Computed values

We ran GGA-PBEsol on the (311) surface of SmH2 (Fm-3m) (8.2 Å film) and found that its film thickness measured between the outermost atomic centers is 7.286 angstrom and its shortest interatomic distance d_min is 2.234 angstrom.
We ran r²SCAN on the (100) surface of SrIn8 (I4/mmm) (9.8 Å film) (remark: doubtful: the cells may differ in a second way, such as a distortion that only some of them made, so their differences needn't come from the stated change) and found that its film thickness measured between the outermost atomic centers is 8.976 angstrom.
When the (10-10) surface of Mg₆PtAg₂ (P-3m1, No. 164) (16.2 Å thick) is calculated with r²SCAN (remark: doubtful: the cells may differ in a second way, such as a distortion that only some of them made, so their differences needn't come from the stated change), the film thickness measured between the outermost atomic centers is 14.82 angstrom.